Crystal & Symmetry & System & Functional & Remark & Substitution energy [eV] \\
\hline
CsBiN & C2/m & As dopant on a N site, substituted fraction x = 1/8 & HSE06 hybrid DFT & doubtful: it includes the strain energy of another functional's geometry & 1.1 \\
clinopyroxene MgGeO3 & - & S dopant on an O site (site 2 of 3), substituted fraction x = 1/24 & DFT-LDA & doubtful: it includes the strain energy of another functional's geometry & 3.9 \\
Hf2S & P63/mmc & Nb substituting for Hf, 1 in 16 & r2SCAN meta-GGA & - & 1.0 \\
delta-MoN & P6_3mc & Re dopant on a Mo site (site 1 of 2), substituted fraction x = 1/16 & WC & doubtful: it includes the strain energy of another functional's geometry & 1.4 \\
CdIn2S2Se2 & C2 & Al dopant on an In site (site 1 of 2), substituted fraction x = 1/10 & PET-OMat-S (machine-learned potential) & - & -1.0 \\
alpha-WO3 & P4/nmm & Re dopant on a W site, substituted fraction x = 1/8 & DFT (PBEsol) & doubtful: two programs disagree under PBEsol & 2.4 \\
Sc6As5Te & C2/m & W dopant on a Sc site (site 2 of 2), substituted fraction x = 1/18 & DFT (PBEsol) & - & 4.4 \\
YPdZnGe2 & I-4m2 & Li dopant on a Pd site, substituted fraction x = 1/5 & DFT-LDA & doubtful: it includes the strain energy of another functional's geometry & 0.6 \\